Computed values

reaction Hf(CH3O)* + H* → Hf* + CH3OH* on Si-terminated HfSi(210) (axes b < c < a) / harmonic transition-state theory on RPBE//rev-vdW-DF2 (remark: the saddle is only one stage's, and another may be higher; the barrier may be too low, as DFT didn't follow the whole path; DFT didn't follow the whole path) / log10 of the forward rate constant in s⁻¹ (200 °C, per site at unit coverages) -9.0 / log10 of the forward rate constant in s⁻¹ (300 °C, per site at unit coverages) -5.0 / log10 of the forward rate constant in s⁻¹ (400 °C, per site at unit coverages) -2.2 / log10 of the backward rate constant in s⁻¹ (300 °C, per site at unit coverages) 8.1
splitting of surface-bound HI into hydrogen and iodine adatoms on the (111) face of iridium already carrying 7.8 CO per square nanometer, surface cell area 1.03 nm² / harmonic transition-state theory on optB88-vdW//rev-vdW-DF2 (remark: the same calculation in rev-vdW-DF2 missed its lab check on clean surfaces' barriers; the layer rearranges into a higher form than its reference, and a lower one may exist; an adsorbed state may be short-lived; the saddle is mainly another motion than the bond's breaking) / log10 of the forward rate constant in s⁻¹ (200 °C) 11.7 / log10 of the forward rate constant in s⁻¹ (300 °C) 11.9 / log10 of the forward rate constant in s⁻¹ (400 °C) 12.0
decomposition of *CH3OH to *CH3 and *OH on C6H6-modified Mo(321) (C6H6 coverage 1.2 nm⁻²), surface cell area 1.67 nm² / harmonic transition-state theory on r2SCAN+rVV10//rev-vdW-DF2 (remark: the same calculation in rev-vdW-DF2 missed its lab check on clean surfaces' barriers) / log10 of the forward rate constant in s⁻¹ (200 °C) 6.9 / log10 of the forward rate constant in s⁻¹ (300 °C) 8.1 / log10 of the forward rate constant in s⁻¹ (400 °C) 9.0 / log10 of the backward rate constant in s⁻¹ (300 °C, per site at unit coverages) -14.7
reaction Ru(acac)3* + H* → Ru(acac)2* + Hacac* on Al-terminated RuAl(100) precovered with 11.2 H per nm², 1.61 nm² cell, Hacac: acetylacetone (enol), acac: acetylacetonate / harmonic transition-state theory on rev-vdW-DF2 (remark: this method missed its lab check on clean surfaces' barriers; the barrier may be far too high, as the path may not begin at the reactant's lowest pose; a lower path, on which other bonds change too, may exist; only an estimate, as no saddle converged; may be too fast, as any rise to the separated fragments isn't counted) / log10 of the forward rate constant in s⁻¹ (200 °C, per site at unit coverages) -14.1 / log10 of the forward rate constant in s⁻¹ (300 °C, per site at unit coverages) -9.4 / log10 of the forward rate constant in s⁻¹ (400 °C, per site at unit coverages) -6.0
reaction HI* → H* + I* on Si-terminated PtSi(011) (axes b < a < c) precovered with 6.3 I per nm², surface cell area 1.58 nm² / harmonic transition-state theory on rev-vdW-DF2 (remark: this method missed its lab check on clean surfaces' barriers; the surface itself rearranges) / log10 of the forward rate constant in s⁻¹ (200 °C) 3.5 / log10 of the forward rate constant in s⁻¹ (300 °C) 4.9 / log10 of the forward rate constant in s⁻¹ (400 °C) 5.9 / log10 of the backward rate constant in s⁻¹ (300 °C, per site at unit coverages) 6.7 / log10 of the reaction probability per collision from the gas (300 °C, if the layer doesn't block it) -7.7
the reaction Ru(cymene)(chd)* → Ru(chd)* + cymene* on Ru(0001) precovered with 5.0 H per nm², 1.59 nm² cell, chd: 1,3-cyclohexadiene, cymene: p-cymene / harmonic transition-state theory on RPBE//rev-vdW-DF2 (remark: the search may have missed a lower arrangement of the layer; DFT didn't follow the whole path; may be too fast, as any rise to the separated fragments isn't counted; the reactant is unbound in this method, so this means little) / log10 of the forward rate constant in s⁻¹ (200 °C) 2.5 / log10 of the forward rate constant in s⁻¹ (300 °C) 4.3 / log10 of the forward rate constant in s⁻¹ (400 °C) 5.6
reaction H2* → 2 H* on Al-terminated Al3Ti(110) precovered with 3.6 N(CH3)2 per nm², surface cell area 1.4 nm² / harmonic transition-state theory on r2SCAN+rVV10//rev-vdW-DF2 (remark: the same calculation in rev-vdW-DF2 missed its lab check on clean surfaces' barriers; DFT didn't follow the whole path) / log10 of the forward rate constant in s⁻¹ (200 °C) 5.5 / log10 of the forward rate constant in s⁻¹ (300 °C) 6.4 / log10 of the forward rate constant in s⁻¹ (400 °C) 7.0 / log10 of the backward rate constant in s⁻¹ (300 °C, per site at unit coverages) 2.4 / log10 of the reaction probability per collision from the gas (300 °C, if the layer doesn't block it) -5.6
the reaction RuCl4* → RuCl3* + Cl* on Ru/Si-terminated CsCl-type RuSi(110) precovered with 14.4 Si per nm², 0.97 nm² cell / harmonic transition-state theory on optB88-vdW//rev-vdW-DF2 (remark: the same calculation in rev-vdW-DF2 missed its lab check on clean surfaces' barriers; no saddle was found on the path; further bonds break past the saddle) / log10 of the forward rate constant in s⁻¹ (200 °C) -16.9 / log10 of the forward rate constant in s⁻¹ (300 °C) -11.3 / log10 of the forward rate constant in s⁻¹ (400 °C) -7.4 / log10 of the reaction probability per collision from the gas (300 °C) 0.0
dissociation of adsorbed N2H4 into adsorbed NH2NH and H on Rh(211) with 1.7 preadsorbed Cp ligands per nm², surface cell area 1.78 nm² / harmonic transition-state theory on rev-vdW-DF2 (remark: this method missed its lab check on clean surfaces' barriers; the search may have missed a lower arrangement of the layer) / log10 of the forward rate constant in s⁻¹ (200 °C) 8.4 / log10 of the forward rate constant in s⁻¹ (300 °C) 9.2 / log10 of the forward rate constant in s⁻¹ (400 °C) 9.8 / log10 of the backward rate constant in s⁻¹ (300 °C, per site at unit coverages) 3.4
the reaction Ta(CH3O)2(NH2)* → Ta(CH3O)(NH2)* + CH3O* on N-terminated ε-TaN(10-11) / harmonic transition-state theory on rev-vdW-DF2 (remark: this method missed its lab check on barriers) / log10 of the forward rate constant in s⁻¹ (200 °C) 8.0 / log10 of the forward rate constant in s⁻¹ (300 °C) 9.0 / log10 of the forward rate constant in s⁻¹ (400 °C) 9.7 / log10 of the backward rate constant in s⁻¹ (300 °C, per site at unit coverages) 4.8
AlH(CH3)Cl* → AlHCl* + CH3* on the Al/Cu-terminated η2-CuAl(001) surface, indexed with b < c < a / harmonic transition-state theory on r2SCAN+rVV10//rev-vdW-DF2 (remark: the same calculation in rev-vdW-DF2 missed its lab check on barriers) / log10 of the forward rate constant in s⁻¹ (200 °C) 3.0 / log10 of the forward rate constant in s⁻¹ (300 °C) 4.7 / log10 of the forward rate constant in s⁻¹ (400 °C) 5.9 / log10 of the backward rate constant in s⁻¹ (300 °C, per site at unit coverages) 7.0 / log10 of the reaction probability per collision from the gas (300 °C) 0.0
Ni(CH3)Cl(a) → NiCl(a) + CH3(a) at the Al-terminated Ni2Al3(10-11) surface / harmonic transition-state theory on optB88-vdW//rev-vdW-DF2 (remark: the same calculation in rev-vdW-DF2 missed its lab check on barriers; the saddle has no imaginary mode on a rigid slab) / log10 of the forward rate constant in s⁻¹ (200 °C) 10.1 / log10 of the forward rate constant in s⁻¹ (300 °C) 10.5 / log10 of the forward rate constant in s⁻¹ (400 °C) 10.8 / log10 of the backward rate constant in s⁻¹ (300 °C, per site at unit coverages) 6.7
SiH3N(CH3)2* → N(CH3)2* + SiH3* step on a mixed Co/Si-terminated CoSi(100) slab carrying 3.4 co-adsorbed CH2CHCH2 per nm², surface cell area 1.17 nm² / harmonic transition-state theory on r2SCAN+rVV10//rev-vdW-DF2 (remark: the same calculation in rev-vdW-DF2 missed its lab check on clean surfaces' barriers; an adsorbed state may be short-lived; it may split as it lands; the layer rearranges into a higher form than its reference, and a lower one may exist; only an estimate, as no saddle converged; the slab's lower magnetic state isn't used; may be too fast, as any rise to the separated fragments isn't counted) / log10 of the forward rate constant in s⁻¹ (200 °C) -4.5 / log10 of the forward rate constant in s⁻¹ (300 °C) -1.6 / log10 of the forward rate constant in s⁻¹ (400 °C) 0.4
reaction cyclo[CH2CH2CH2CH2CH2CH2CH2CH]* → cyclo[CH2CH2CH2CH2CH2CH2CHCH]* + H* on Al/Cu-terminated θ-CuAl2(101) / harmonic transition-state theory on RPBE//rev-vdW-DF2 / log10 of the forward rate constant in s⁻¹ (200 °C) 3.1 / log10 of the forward rate constant in s⁻¹ (300 °C) 4.8 / log10 of the forward rate constant in s⁻¹ (400 °C) 6.1 / log10 of the backward rate constant in s⁻¹ (300 °C, per site at unit coverages) 5.7
I transfer to the surface (SiH2I2* → SiH2I* + I*) on the Si-terminated C54-TiSi2(111) slab with a preadsorbed Si adlayer of 8.8 atoms nm⁻², surface cell area 1.36 nm² / harmonic transition-state theory on r2SCAN+rVV10//rev-vdW-DF2 (remark: the same calculation in rev-vdW-DF2 missed its lab check on clean surfaces' barriers) / log10 of the forward rate constant in s⁻¹ (200 °C) 7.5 / log10 of the forward rate constant in s⁻¹ (300 °C) 8.4 / log10 of the forward rate constant in s⁻¹ (400 °C) 9.0 / log10 of the backward rate constant in s⁻¹ (300 °C, per site at unit coverages) 1.5 / log10 of the reaction probability per collision from the gas (300 °C) -4.1
reaction Ni(tmeda)Cl2* → Ni(CH3N(CH3)CH2CHN(CH3)CH3)Cl2* + H* on Al/Ni-terminated NiAl(110) precovered with 5.5 C2H5 per nm², 1.64 nm² cell, tmeda: tetramethylethylenediamine / harmonic transition-state theory on optB88-vdW//rev-vdW-DF2 (remark: the same calculation in rev-vdW-DF2 missed its lab check on clean surfaces' barriers; the layer has a lower arrangement that the search missed; the layer rearranges into a higher form than its reference, and a lower one may exist; the search may have missed a lower arrangement of the layer; the barrier may be too low, as DFT didn't follow the whole path; only an estimate, as no saddle converged; may be too fast, as any rise to the separated fragments isn't counted) / log10 of the forward rate constant in s⁻¹ (200 °C) -13.2 / log10 of the forward rate constant in s⁻¹ (300 °C) -8.3 / log10 of the forward rate constant in s⁻¹ (400 °C) -4.9 / log10 of the reaction probability per collision from the gas (300 °C, if the layer doesn't block it) -15.2